First-principles data

Calculations on hydrogen at an interstitial site (H_i) in AgCuZnSiTe4 (I-4) with r2SCAN, against HSE06's band edges yield a donor CTL below the CB minimum of 0.60 eV, a defect acceptor level above the valence band edge of 0.34 eV, a deepest defect transition level, from the nearer of the VBM and CBM of 0.34 eV and a H⁺ interstitial formation energy at the valence band edge of 1.40 eV.
With DFT-r2SCAN, we obtain for La2Pd2Pb (P4/mbm) a magnetic moment of 0.00 Bohr magnetons per atom.
With DFT-r2SCAN, we obtain for a neutral N vacancy in MgHf3N4 (Pm-3m) a vacancy-induced change in total magnetic moment of 0.00 Bohr magnetons.
Calculations on Ba5Sc2Hf2O11F2 (I4/mmm) with DFT-r2SCAN yield a weighted surface energy γ̄ (Wulff shape) of 0.62 J m-2, a fraction of the Wulff shape covered by the predominant {hkl} family of 61 %, a flatness of the minimum-surface-energy crystal shape of 3.31, an elongation of the equilibrium crystal shape of 1, a sphericity of the Wulff shape of 0.72 and a ΔEf (5 nm particle) of -3.558 eV per atom.
With r2SCAN+rVV10, we obtain for KBC7 (P-6m2) a magnetic moment of 0.00 Bohr magnetons per atom.
With r2SCAN0, we obtain for PbSc7In7SnF48 (P1) a calculated band-gap energy of 6.26 eV.
With DFT-r2SCAN, we obtain for the (001) surface plane of potassium niobium oxide KNb2O5 (Pnma) a r2SCAN molecular adsorption energy of H2 of -0.08 eV.
With r2SCAN+rVV10, we obtain for CuMgZnInTe4 (I-4) a bulk modulus B of 48 GPa.